Calculated properties

Formula & Space group & System & Functional & Result \\
\hline
BaLuMn2O6 & P4/mmm & - & OFR2 & formation energy per atom -2.54 eV/atom \\
tetragonal Fe$_6$GaCd & P4/mmm & with the lattice vectors of Fe$_6$GaIn & PET-OMat-S (machine-learned potential) & bulk modulus B$_0$ 128 GPa \\
rhombohedral Ti$_3$V$_3$Ir$_2$ & R32 & - & RPA@r2SCAN & formation energy per atom -0.53 eV/atom \\
monoclinic MgHg$_2$Zn$_3$Se$_6$ & Cm & - & DFT-PBEsol & ⟨d$_{NN}$⟩ (Se site, 4-fold coordination) 2.536 angstrom \\